1. half-Heusler MgAuSn, +1.2% axial strain in the [110] direction: DFT (PBEsol) density of states within about 0.2 eV of the Fermi level 0.344 states/eV per atom, mean Fermi velocity 9.873 10⁵ m/s, energy relative to the unstrained cell 0.953 meV/atom, uniaxial stress, positive in tension 1.107 GPa
2. O3-LiNiO2: WC density of states within about 0.2 eV of the Fermi level 0.609 states/eV per atom, mean Fermi velocity 1.592 10⁵ m/s, spin polarisation near the Fermi level 99.98 %, largest spin moment on one atom 0.780 μB
3. Zr2CAl MAX phase (P63/mmc, No. 194): DFT (r2SCAN) density of states within about 0.2 eV of the Fermi level 0.305 states/eV per atom, shear modulus (Hill average) 98.59 GPa, Young's modulus (Hill average) 236.4 GPa, elastic constant C11 274.0 GPa, elastic constant C12 65.35 GPa, elastic constant C13 65.55 GPa
4. monoclinic ordered W0.75Mo0.25 (P2/m, No. 10): WC density of states within about 0.2 eV of the Fermi level 0.480 states/eV per atom, mean Fermi velocity 7.392 10⁵ m/s
5. cubic ordered Mg0.25Zn0.75S (Pm-3m, No. 221), at 2.5 GPa: PBE+D3(BJ) (remark: doubtful) density of states within about 0.2 eV of the Fermi level 0.074 states/eV per atom
6. tetragonal TaWCo6 (P4/mmm, No. 123), -3.6% [110] uniaxial strain, lateral dimensions fixed: DFT (PBE) density of states within about 0.2 eV of the Fermi level 0.923 states/eV per atom, spin polarisation near the Fermi level 5.87 %, largest spin moment on one atom 0.087 μB, energy relative to the unstrained cell 25.40 meV/atom, uniaxial stress, positive in tension -20.09 GPa
7. NbOS (Cmmm), at 6 GPa: DFT (PBE) density of states within about 0.2 eV of the Fermi level 0.511 states/eV per atom
8. rhombohedral ordered In0.25Ga0.75P0.5Sb0.5 (R3m, No. 160), in the InGa3As2Sb2 lattice: DFT (LDA) density of states within about 0.2 eV of the Fermi level 0.041 states/eV per atom